First-principles data

KNa2Sb in Fm-3m by PET-OMat-S (machine-learned potential) → arithmetic mean of the Voigt and Reuss shear moduli 11.09 GPa, modulus of elasticity (Hill average) 27.57 GPa, elastic modulus C11 28.03 GPa, elastic modulus C12 12.80 GPa, elastic modulus C44 14.27 GPa, ν_VRH 0.243
Mg3Zn2O5 in Immm by HSE06 → theoretical lowest direct band-gap energy E_dir 4.840 eV